DFT results

We ran PBE on the (001) surface plane of In₂MoO₆ (No. 136) (19.3 Å film) and found that its electron affinity χ is 3.60 eV. We ran optB88-vdW on a sheet of α-MoO3 (Pnma) (1 layer) and found that its electron affinity χ is 7.04 eV. Experimentally, MoO3 (Pnma) has an electron affinity of 6.4 eV. We ran PW91 on the (110) surface plane of ordered Cd₀.₅Zn₀.₅O (No. 123) (4.5 Å film) and found that its electron affinity χ is 4.53 eV. When the (112̄0) surface plane of InGa₂PAs₂ (No. 156) (4.1 Å film) is calculated with PBE, the electron affinity χ is 3.67 eV. When the (110) surface plane of ordered Rb₀.₅Na₀.₅F (No. 123) (10.6 Å film) is calculated with r²SCAN, the electron affinity χ is 0.49 eV. When a two-dimensional crystal of ordered HfNCl₀.₅Br₀.₅ (No. 160) (2 layers) is calculated with r2SCAN+rVV10 (remark: doubtful), the electron affinity χ is 4.16 eV. When the (10-10) surface of 2H-SiC (P63mc) (5.4 Å film, hydrogen-capped) is calculated with r²SCAN, the electron affinity χ is 1.39 eV. When the (11-20) surface of SrAlSnH (P3m1) (8.9 Å film) is calculated with LDA, the electron affinity χ is 3.72 eV. When a film with its surfaces parallel to the (110) planes of InN (about 11 Å thick) is calculated with MS2, the electron affinity χ is 4.82 eV. We ran AM05 on the (112̄0) surface plane of MnZn₄Se₅ (No. 160) (4.1 Å film) and found that its electron affinity χ is 4.04 eV. We ran PBEsol on the (0001) surface plane of rh-In₂O₃ (12.1 Å film) and found that its electron affinity χ is 5.09 eV. When In2O3 (Ia-3) is measured, the electron affinity is 4.3 eV. When a film with its surfaces parallel to the (100) planes of GeTe (about 12 Å thick) is calculated with LDA, the electron affinity χ is 4.01 eV. We ran HSE06 on the (110) surface plane of zinc-blende AlN (7.8 Å film) and found that its electron affinity χ is 2.84 eV. When AlN (phase not stated) is measured, the electron affinity is 1.9 eV (clean surface, approximate). We ran PBE on the (112̄0) surface plane of ordered Ge₀.₂₅Si₀.₇₅ (No. 156) (5.8 Å film, hydrogen-capped) and found that its electron affinity χ is 2.89 eV. When the (010) surface plane of ordered Ge₀.₅Si₀.₅O₂ (No. 14) (6.5 Å film) is calculated with HSE06@PBE, the electron affinity χ is 4.99 eV. We ran revPBE on a two-dimensional crystal of ordered Mo₀.₇₅W₀.₂₅SSe (remark: doubtful) and found that its electron affinity χ is 4.11 eV. When the (010) surface plane of InGaAlAs₃ (No. 44) (4.1 Å film) is calculated with PBE, the electron affinity χ is 3.67 eV. We ran WC on a two-dimensional crystal of ordered Hf₀.₅Ti₀.₅SSe (No. 10) (2 layers) and found that its electron affinity χ is 5.57 eV. We ran WC on the (110) surface plane of chalcopyrite MgSiAs₂ (10.5 Å film) and found that its electron affinity χ is 4.17 eV. When the (010) surface of CdZnSb3I (Cc) (5.0 Å film) is calculated with PBE, the electron affinity χ is 3.28 eV. We ran optB88-vdW on the (112̄0) surface plane of akimotoite (MgSiO₃) (No. 148) (9.4 Å film) and found that its electron affinity χ is 3.40 eV. When the (101̄0) surface plane of Cd₅MgS₅Se (No. 157) (6.2 Å film) is calculated with PBEsol, the electron affinity χ is 3.94 eV. When the (100) surface plane of stishovite (SiO₂) (No. 136) (18.9 Å film) is calculated with HSEsol, the electron affinity χ is 3.49 eV. As measured, SiO2 (amorphous) has an electron affinity of 0.9 eV (298 K). When the (112̄0) surface plane of AlB₃N₄ (No. 156) (5.4 Å film) is calculated with HSE06, the electron affinity χ is 2.64 eV. We ran HSE06@PBE on the (001) surface plane of monoclinic ZrO₂ (No. 14) (5.2 Å film) and found that its electron affinity χ is 2.43 eV. When ZrO2 (phase not stated) is measured, the electron affinity is 2.5 eV. When the (11-20) surface of Cs6O2ICl (P-6m2) (8.1 Å film) is calculated with HSE06@PBE, the electron affinity χ is 1.01 eV. We ran PBE0@PBE on the (100) surface plane of ordered Mg₀.₅Zn₀.₅O (No. 31) (6.6 Å film) and found that its electron affinity χ is 2.99 eV. When the (112̄0) surface plane of ordered SnS₀.₅Se₀.₅ (No. 166) (4.1 Å film) is calculated with PBEsol, the electron affinity χ is 3.64 eV. When the (110) surface plane of thortveitite-type Mg₂As₂O₇ (15.5 Å film) is calculated with HSE06@PBE, the electron affinity χ is 4.01 eV. When the (110) surface of ScInN2 (P4/mmm) (11.4 Å film) is calculated with HSEsol, the electron affinity χ is 3.39 eV. When a two-dimensional crystal of Sb₂SeTe₂ (No. 160) (2 layers) is calculated with r2SCAN+D4 (remark: doubtful), the electron affinity χ is 4.86 eV. We ran PBEsol on the (112̄0) surface plane of ordered Mg₀.₂₅Zn₀.₇₅S₀.₅Se₀.₅ (No. 156) (7.8 Å film) and found that its electron affinity χ is 3.56 eV.